{"compound": "bixbyite diindium trioxide", "system": "pair made of a Mg-for-In substitution and interstitial F (Mg_In–F_i), charge -1, spin 1/2, on the In site with 6 O at a mean 2.18 Å, about C1 symmetry, nucleus: Mg with 6 O at 2.01 to 2.20 Å, part of the defect, 2.01 Å from the atom with the most spin", "method": "PBEsol on HSE06 geometries", "remark": "a lower, rearranged state exists; the isotropic part lacks core polarization", "isotropic hyperfine constant a(²⁵Mg) [MHz]": 3.14, "axial component b of the ²⁵Mg hyperfine tensor (A∥ = A_iso + 2b) [MHz]": -0.29}
{"compound": "MgO", "space_group": "Fm-3m", "system": "Na on Mg's site next to a vacancy of Mg, charge +1, spin 2, about C2v symmetry, nucleus: Mg with 6 O at 2.00 to 2.23 Å, 4.7 Å from the atom with the most spin, mean of 2 alike", "method": "HSE06", "remark": "the isotropic part lacks core polarization", "isotropic hyperfine constant a(²⁵Mg) [MHz]": 1.47, "axial component b of the ²⁵Mg hyperfine tensor (A∥ = A_iso + 2b) [MHz]": -0.21}
{"compound": "theta-Al2O3", "space_group": "C2/m", "system": "F on O's site next to Mg on Al's site, charge -1, spin 1/2, on the O site with 3 Al at a mean 1.83 Å and the Al site with 6 O at a mean 1.93 Å, about C1 symmetry, nucleus: Mg with 5 O at 1.97 to 2.16 Å and 1 F at 2.14 Å, part of the defect, 3.23 Å from the atom with the most spin", "method": "HSE06", "remark": "this charge is never the stable one; the isotropic part lacks core polarization", "isotropic hyperfine constant a(²⁵Mg) [MHz]": -3.49, "axial component b of the ²⁵Mg hyperfine tensor (A∥ = A_iso + 2b) [MHz]": -0.44}
{"compound": "zinc blende boron nitride", "system": "pair made of a C-for-B substitution and a Mg-for-B substitution (C_B–Mg_B), charge -1, spin 1/2, about C1 symmetry, nucleus: Mg with 4 N at 1.82 to 1.84 Å, part of the defect, 2.61 Å from the atom with the most spin", "method": "DD-PBE0 on HSE06 geometries", "remark": "this charge is never the stable one; the isotropic part lacks core polarization", "isotropic hyperfine constant a(²⁵Mg) [MHz]": -1.29, "axial component b of the ²⁵Mg hyperfine tensor (A∥ = A_iso + 2b) [MHz]": -0.32}